1. Cu3Ni2Pt in Cm: r²SCAN (remark: doubtful: a missing or small moment may come from starting with too little spin, or none) formation energy -0.01 eV/atom
2. Au3GaMg4 in P4/mmm, zinc replacing gallium (Zn_Ga), 1 in 4: GGA-PBEsol ΔE_sub 0.06 eV
3. (110) AlTi2W surface in P4/mmm, 6.8 Å film: r²SCAN mean nearest-neighbor separation 2.690 Å, distance between the top and bottom atomic planes of the slab 4.697 Å, minimum atomic pair distance r_min 2.648 Å
4. Zn3N2 in Ia-3, Cd substituting for Zn, 1 in 24: BEEF-vdW (remark: doubtful: it includes the strain energy of another functional's geometry) ΔE_sub 1.01 eV
5. Ag2Au3In2 in C2/m: MACE-MPA-0 (machine-learned potential) (remark: without LO-TO splitting) top zone-centre optical mode 145 cm-1
6. (110) Sc4SeTe4 surface in C2/m, 3.8 Å film: SG4 E_vac − EF 3.97 eV
7. Ni2Si3 in P63/mmc, cobalt replacing nickel (Co_Ni), 1 in 12: HSE ΔE_sub 0.45 eV
8. O6Ti3Y in R3: r²SCAN polycrystalline longitudinal elastic wave velocity vl 7.750 km/s, transverse sound velocity vt of the polycrystalline aggregate 3.776 km/s, elastic Debye temperature θD 564.2 K
9. (11-20) CdInSSb surface in R3m, 6.6 Å film: r²SCAN surface energy 0.37 J m⁻²
10. Rb2AgPS4 in P-1, (001) surface, 10.1 Å film: mBEEF CBM depth below vacuum 1.47 eV
11. Fe9LaY2 in R-3m: MACE-MPA-0 (machine-learned potential) second-order elastic constant C44 50.95 GPa, maximum zone-centre phonon frequency ω_max of the modelled cell 214.4 cm-1, Poisson's ratio (Voigt–Reuss–Hill average) 0.306, polycrystalline longitudinal elastic wave velocity vl 4.921 km/s, transverse sound velocity vt of the polycrystalline aggregate 2.601 km/s, elastic Debye temperature θD 343.7 K
12. (101) MoV8 surface in I4/mmm, 8.5 Å film: r²SCAN electronic DOS in a window of about ±0.2 eV centered on the Fermi energy 1.353 states/eV per atom
13. Ge2PdYZn in I-4m2, neutral zinc-on-palladium antisite (Zn_Pd), 25-atom cell, from the pure elements: HSE (remark: doubtful: it includes the strain energy of another functional's geometry) formation enthalpy 1.89 eV
14. TiMoC2 in R3m, Si substituting for C (site 2 of 2), 3.85% Si: GGA-PBEsol electronic DOS in a window of about ±0.4 eV centered on the Fermi energy 0.123 states/eV per atom
15. Ti4C3O in Pm-3m: RPA@r²SCAN formation energy -1.40 eV/atom
16. (010) zirconium titanate surface in P2/c, 5.1 Å film: GGA-PBEsol valence band maximum below the vacuum level 8.06 eV
17. AlAs2Ga2P in Imm2: vdW-DF2 computed band gap 1.16 eV
18. Cl6InTiTl2 in R-3, platinum replacing titanium (Pt_Ti), 1 in 4: r²SCAN lattice parameter along the a axis 7.703 Å, unit-cell parameter c 17.08 Å, average distance from the dopant site to its 6 nearest neighbors 2.462 Å, relative change in mean atomic volume -0.520 %
19. Al2Co3Hf in P-3m1, neutral cobalt-site vacancy (V_Co) (next to 4 Al and 4 Hf), 36-atom cell: BEEF-vdW electronic DOS in a window of about ±0.4 eV centered on the Fermi energy 0.529 states/eV per atom, spin polarisation in the vicinity of the Fermi level 20.52 %, total spin moment per cell 3.534 μ_B, maximum spin magnetic moment on a single atom 0.601 μ_B
20. (110) CuInNbRh surface in F-43m, 6.7 Å film: HISS (remark: doubtful: it includes the strain energy of another functional's geometry) surface energy 1.96 J m⁻²
21. Nb5Se4 in I4/m, platinum replacing niobium (Pt_Nb) (12-fold site), 20% Pt: AM05 electronic DOS in a window of about ±0.4 eV centered on the Fermi energy 0.578 states/eV per atom
22. BaO3 in Aea2, phosphorus replacing oxygen (P_O) (5-fold site), 4.17% P: r²SCAN (remark: doubtful: the cell isn't fully relaxed) computed largest spacing between adjacent energy levels near the Fermi level 1.194 eV, computed energy gap between occupied and unoccupied states 1.194 eV
23. BiCa in P63/mmc: DFT-LDA (remark: doubtful: it includes the strain energy of another functional's geometry) formation energy -0.82 eV/atom
24. (100) GaMgPd surface in Pnma, 8.7 Å film: HSEsol electronic DOS in a window of about ±0.2 eV centered on the Fermi energy 0.382 states/eV per atom
25. (100) HfInIr2 surface in I4/mmm, 6.4 Å film: r²SCAN+D3(BJ)+SOC (remark: doubtful: it includes the strain energy of another functional's geometry) surface energy 2.55 J m⁻²
26. Fe3O3Se2Sr2 in Pbam, arsenic replacing selenium (As_Se), 1 in 8: r²SCAN electronic DOS in a window of about ±0.4 eV centered on the Fermi energy 0.230 states/eV per atom, spin polarisation in the vicinity of the Fermi level -75.36 %, total spin moment per cell 48.99 μ_B, maximum spin magnetic moment on a single atom 3.550 μ_B
27. CsLuTe2 in R-3m: GGA-PBEsol elastic Debye temperature θD 168.5 K
28. B2Ca2Ru4Si3Sn in I4mm: r²SCAN calculated density 6.220 g/cm3, mean nearest-neighbor separation 2.338 Å, lattice parameter along the a axis 5.849 Å, unit-cell parameter c 11.07 Å, average distance from Si to its 5 nearest neighbors 2.514 Å, average distance from Sn to its 5 nearest neighbors 2.665 Å
29. (110) PdRh2Ti3 surface in P4/mmm, 8.2 Å film: r²SCAN+SOC E_vac − EF 4.20 eV
30. As7In8Sb in R3, nitrogen replacing arsenic (N_As) (site 2 of 3), 1 in 14: r²SCAN ΔE_sub 1.61 eV
31. Y3Ru2Au in P4/mmm, (110) surface, 12.0 Å film: DFT-LDA (remark: doubtful) electronic DOS in a window of about ±0.2 eV centered on the Fermi energy 0.695 states/eV per atom
32. YScPd in P-62m, (10-10) surface, 18.3 Å film: HSE computed band gap 0.00 eV